MACE-MPA-0 (machine-learned potential) gives a (11-20)-oriented surface of InGaNSb (P3m1, no. 156) (slab thickness = 7.7 Å) an E_surf of 0.23 J/m².
GGA-PBEsol predicts that a (010)-oriented surface of LaCN₂Cl (P2₁/m, no. 11) (slab thickness = 6.0 Å) has an E_surf of 0.68 J/m².
MACE-MPA-0 (machine-learned potential) predicts that a (010)-oriented surface of Cs₃OCl (Pnma, no. 62) (slab thickness = 4.5 Å) has an E_surf of 0.09 J/m².
GGA-PBEsol gives a (001)-oriented surface of ScGe (scandium germanide) (Cmcm, no. 63) (slab thickness = 11.2 Å) an E_surf of 1.39 J/m².
PET-MAD-S 1.6 (machine-learned potential) predicts that the (110) surface of rock-salt PbSe (Fm-3m) (13.2 Å film) has an E_surf of 0.31 J/m².
GGA-PBE predicts that a (010)-oriented surface of ordered NiGe₀.₅Si₀.₅ (P2₁/m, no. 11) (slab thickness = 5.1 Å) has an E_surf of 1.52 J/m².
GGA-PBEsol predicts that a (11-20)-oriented surface of Mg₄S₂SeTe (P3m1, no. 156) (slab thickness = 4.2 Å) has an E_surf of 0.39 J/m².
GGA-PBEsol gives a (001)-oriented surface of YbSi (ytterbium silicide) (Cmcm, no. 63) (slab thickness = 11.5 Å) an E_surf of 1.02 J/m².